GGA-PBEsol run on CoCu3Al6 in P3m1, zinc on the aluminum site (ZnAl) (site 6 of 6), substitution level 1/18 finished: substitution energy = 0.1 eV
MS-PBEl run on Cd3STe2 in P1, chlorine on the tellurium site (ClTe) (site 2 of 4), substitution level 1/8 (remark: doubtful: it includes the strain energy of another functional's geometry) finished: substitution energy = 0.2 eV
optB88-vdW run on TaB2 in P-3m1, Cu substituting for Ta, 1 in 18 (remark: doubtful: it includes the strain energy of another functional's geometry) finished: substitution energy = 2.0 eV
GGA-PBEsol run on AgZn2Ga in P4/mmm, Cu substituting for Zn, 1 in 16 (remark: doubtful) finished: substitution energy = -0.2 eV
r²SCAN+D3(BJ)-ATM run on Cs2PdS2 in Immm, chlorine on the sulfur site (ClS), substitution level 1/14 finished: substitution energy = -0.1 eV
r²SCAN+rVV10 run on SrCu2O3 in Cmmm, scandium on the copper site (ScCu), substitution level 1/12 finished: substitution energy = -5.8 eV
GGA-PBEsol run on FeNbGe2 in P4/nmm, molybdenum on the niobium site (MoNb), substitution level 1/8 finished: substitution energy = 1.0 eV
SOGGA run on ordered In0.25Ga0.25Al0.5N in I-42m, magnesium on the aluminum site (MgAl), substitution level 1/8 (remark: doubtful: it includes the strain energy of another functional's geometry) finished: substitution energy = 3.0 eV
PET-OMat-S (machine-learned potential) run on HfTe in P4/nmm, bismuth on the hafnium site (BiHf), substitution level 1/16 (remark: doubtful: it includes the strain energy of another functional's geometry) finished: substitution energy = 2.1 eV
HSE run on Ag2GeS3 in Cmc21, Br substituting for S (next to 1 Ge), 1 in 24 (remark: doubtful: it includes the strain energy of another functional's geometry) finished: substitution energy = 0.7 eV
GGA-PBEsol run on chalcopyrite magnesium germanium diphosphide, palladium on the magnesium site (PdMg), substitution level 1/8 finished: substitution energy = 1.1 eV
SevenNet-l3i5+D3(BJ) (machine-learned potential) run on CuSi2P3 in Cc, selenium on the phosphorus site (SeP) (site 2 of 3), substitution level 1/18 finished: substitution energy = 0.2 eV
GGA-PBEsol run on ordered In0.5Al0.5As0.25Sb0.75 in Cm, phosphorus on the arsenic site (PAs) (next to 3 Al and 1 In), substitution level 1/6 finished: substitution energy = 0.1 eV
GGA-PBEsol run on Na3InSb2 in P2_1/c, tin on the antimony site (SnSb) (site 3 of 4), substitution level 1/16 (remark: doubtful) finished: substitution energy = 0.9 eV
HSE run on ordered Sr0.75Ca0.25F2 in I4/mmm, silver on the calcium site (AgCa), substitution level 1/4 (remark: doubtful: it includes the strain energy of another functional's geometry) finished: substitution energy = 9.6 eV
HSE run on SrVCoP2 in I-4m2, Ni substituting for Co, 1 in 5 (remark: doubtful) finished: substitution energy = -1.0 eV